formula; system; functional; remark; quadrupole coupling C_Q of ¹⁷O [MHz]
reduced-density amorphous InGaZnO₄ (ρ = 5.53 g cm⁻³); "O atom (bonded to 1 In, 1 Ga and 2 Zn; 3.54 Å from the defect) at interstitial H (charge +1; as a hydroxyl; nearest metals In at 2.6 Å, In at 2.6 Å, Ga at 2.8 Å, Zn at 3.1 Å and In at 3.1 Å)"; HSE06 on r2SCAN geometries; "such values missed their lab check; a learned potential made the glass; includes a lasting rearrangement of the glass"; 2.85